First-principles data

| compound | space group | case | theory | remark | result |
|---|---|---|---|---|---|
| cubic indium nitride | - | Hg_In defect, site fraction 1/16 | LAK | - | calculated occupied-unoccupied gap 0.000 eV |
| β-strontium aluminate | P6_3, hexagonal | P_O defect (site 2 of 4), site fraction 1/24 | RS-DDH | - | calculated occupied-unoccupied gap 3.938 eV; total magnetic moment per cell 1 μ_B; maximum spin magnetic moment on a single atom 0.341 μ_B |
| InGa6As4Sb3 | P1, triclinic | neutral V_Sb defect (site 1 of 3), 28-atom supercell | PBEsol | - | calculated occupied-unoccupied gap 0.000 eV |
| MgVO3 | Cmcm, orthorhombic | - | HSE06 | - | calculated occupied-unoccupied gap 4.028 eV; maximum spin magnetic moment on a single atom 1.025 μ_B |
| Na2SrThTe4 | P2/m, monoclinic | Cl_Te defect (next to 3 Na, 1 Sr and 2 Th), site fraction 1/16 | LC-ωPBE | - | calculated occupied-unoccupied gap 4.652 eV; total magnetic moment per cell 1 μ_B; maximum spin magnetic moment on a single atom 0.258 μ_B |
| ordered Hg0.625Zn0.375Te | P1, triclinic | Bi_Te defect (site 2 of 8), site fraction 1/16 | SOGGA | - | calculated occupied-unoccupied gap 0.000 eV |
| Ba2V3O9 | P2_1, monoclinic | Rh_V defect (site 2 of 3), site fraction 1/6 | AM05 | - | calculated occupied-unoccupied gap 0.120 eV |
| Ga7N2P3As2 | P1, triclinic | S_N defect (site 2 of 2), site fraction 1/4 | optPBE-vdW | - | calculated occupied-unoccupied gap 0.000 eV |
| ordered Ga0.2Al0.8N | Cm, monoclinic | neutral V_Ga defect, 50-atom supercell | r2SCAN50 | - | calculated occupied-unoccupied gap 3.615 eV; total magnetic moment per cell 3 μ_B; maximum spin magnetic moment on a single atom 0.618 μ_B |
| ordered Rb0.5K0.5FeSe2 | C2, monoclinic | Sb_Se defect (5-fold site), site fraction 1/16 | mTASK | - | calculated occupied-unoccupied gap 0.897 eV |
| ZnAu2F8 | P2_1/c, monoclinic | Ga_Zn defect, site fraction 1/4 | PBE0 | doubtful: the k-mesh, or the interpolation on it, may be too coarse | calculated occupied-unoccupied gap 0.289 eV |
| ordered Ge0.875Si0.125 | P2_1/m, monoclinic | Sb_Si defect, site fraction 1/4 | N12 | - | calculated occupied-unoccupied gap 0.000 eV |
| zircon-type hafnium silicate | - | Cd_Si defect, site fraction 1/6 | DSH | - | calculated occupied-unoccupied gap 4.157 eV; total magnetic moment per cell 2 μ_B; maximum spin magnetic moment on a single atom 0.565 μ_B |
| In2SnS | I-42d, tetragonal | As_Sn defect, site fraction 1/8 | r2SCAN+D3(BJ)+SOC | - | calculated occupied-unoccupied gap 0.000 eV |
| ordered Hf0.8Zr0.2S2 | P-3m1, trigonal | Nb_Hf defect (site 1 of 2), site fraction 1/12 | r2SCAN+D3(BJ) | - | calculated occupied-unoccupied gap 0.000 eV |
| fergusonite LaNbO4 | C2/c | Ga substituting for Nb, 1 in 4 | DD-RSH-CAM | - | calculated occupied-unoccupied gap 3.807 eV; total magnetic moment per cell 2 μ_B; maximum spin magnetic moment on a single atom 0.833 μ_B |
| HfSn3O8 | Cm, monoclinic | neutral V_O defect (site 8 of 8), 36-atom supercell | r2SCAN | - | calculated occupied-unoccupied gap 1.450 eV |
| FeSi-type RuSi | P213 | Mo substituting for Ru, 1 in 16 | r2SCAN | - | calculated occupied-unoccupied gap 0.000 eV |
| alpha-copper(II) orthovanadate | P-1, triclinic | Bi_Cu defect (4-fold site), site fraction 1/6 | HSE06 | - | calculated occupied-unoccupied gap 0.236 eV; total magnetic moment per cell 4 μ_B; maximum spin magnetic moment on a single atom 0.750 μ_B |
| W2MoVTe8 | P3m1, trigonal | neutral vanadium on the W site (site 1 of 2), 36-atom supercell | PBEsol | doubtful: the moment doesn't fit the electron count, so bands are partly filled on this k-mesh | calculated occupied-unoccupied gap 0.000 eV |
| Li8N2Te | I4_1md, tetragonal | P_Te defect, site fraction 1/4 | DD-r2SCANH | - | calculated occupied-unoccupied gap 0.000 eV |
| stannite CZTSe | - | Si_Cu defect, 12.5% Si doping | HSE06 | - | calculated occupied-unoccupied gap 0.000 eV |
| ordered Sn0.375Si0.625 | I-42m, tetragonal | neutral V_Si defect (next to 4 Si), 40-atom supercell | HSE06 | - | calculated occupied-unoccupied gap 0.000 eV |
| WCl4 (tungsten tetrachloride) | C2/m, monoclinic | Br_Cl defect (site 1 of 3), site fraction 1/24 | PBE0-1/3 | - | calculated occupied-unoccupied gap 2.361 eV |
| RbHg2InTe4 | I222, orthorhombic | neutral Te_Hg defect, 32-atom supercell | r2SCAN | - | calculated occupied-unoccupied gap 0.000 eV |
| ordered Hf0.75Zr0.25SSe | P2/m, monoclinic | Sb_Se defect (next to 3 Hf), site fraction 1/8 | LDA | - | calculated occupied-unoccupied gap 0.000 eV |
| chalcopyrite silver indium telluride | - | Ge_In defect, 25% Ge doping | HSE06 | - | calculated occupied-unoccupied gap 0.000 eV |
| Cu2HgSnS4 | I-42m, tetragonal | Pt_Sn defect, site fraction 1/5 | r2SCAN+SOC | - | calculated occupied-unoccupied gap 0.000 eV |
| alpha-Si3N4 | P31c | Pt substituting for Si (site 1 of 2), 1 in 12 | optPBE-vdW | - | calculated occupied-unoccupied gap 0.530 eV |
| chalcopyrite ZnSnAs2 | I-42d | - | SCAN+rVV10 | - | calculated occupied-unoccupied gap 0.074 eV |
| Ga20PbN9P12 | Cm, monoclinic | - | HSE06 | - | calculated occupied-unoccupied gap 0.000 eV |
| ordered Sn0.8Ge0.2Se2 | P-3m1, trigonal | vanadium-on-Sn substitution (site 2 of 2), site fraction 1/12 | r2SCAN | - | calculated occupied-unoccupied gap 0.000 eV |